Computed values

clean (111) surface of rhodium, Cl atom (in Cl4Ta; bonded to Ta) of the adsorbed product of the step TaCl5 → TaCl4* + Cl*, adsorbate coverage of 1.01 per nm² by r2SCAN+rVV10 (remark: the product may have lower forms) -> length of the Cl–Ta bond 2.31 Å, vertical offset Δz from the highest non-H atom of the pre-adsorption surface 3.6 Å